With DFT (PBEsol), we obtain for the band of the bend of OH bonded to Si (mixed with the Si-O stretch of OH bonded to Si; motion of the slab's own bonds; the 3rd highest in wavenumber of 3 such; one mode per cell) at the reacting site after the step O-H* + HfCp(NMe2)3 → O-Hf(C5H5)(NMe2)2* + HNMe2 on α-cristobalite SiO2(101) with 4.9 single silanols per nm² (1.6 nm² cell) (remark: not checked against measurements; the product may have lower forms; rough, from few k-points) an infrared intensity (per cell, summed over both in-plane directions) of 70 km/mol.
Calculations on the band of the Si-N stretch of NH2 bonded to Si (the lower in wavenumber of 2 such; one mode per cell) at the reacting site after the step N-H* + HfCl4 → N-HfCl3* + HCl on NH₂/NH-terminated amorphous Si₃N₄ (4.3 NH₂/nm², 4.3 NH/nm²) (1.2 nm² per periodic cell) with rev-vdW-DF2 (remark: not checked against measurements; one small patch, and a learned potential made the glass; the product may have lower forms) yield an infrared intensity (per cell, field normal to the surface) of 14 km/mol.
With rev-vdW-DF2, we obtain for the band of the Ga-O stretch of OH bonded to Ga (one mode per cell) at the reacting site before the step O-AlCl2* + H2O → O-AlCl(OH)* + HCl (earlier: AlCl3 monomer binds at O-H and loses Cl as HCl) on amorphous InGaZnO₄ surface model (OH coverage = 6.9 nm⁻²) (1.2 nm² per periodic cell) (remark: not checked against measurements; one small patch, and a learned potential made the glass) an infrared intensity (per cell, field normal to the surface) of 5.9 km/mol.
Calculations on the band of the Hf-O stretch of O bonded to C and Hf (mixed with the O-C stretch of CH3 bonded to O; 2 modes per cell) at the reacting site after the step Si-H* + Hf(OMe)4 → Si-Hf(OMe)3* + MeOH on Si(100)-(2×1), with one H on each dimer atom (1.2 nm² cell) with DFT (PBEsol) (remark: not checked against measurements; the product may have lower forms) yield an infrared intensity (per cell, field normal to the surface) of 3.1 km/mol.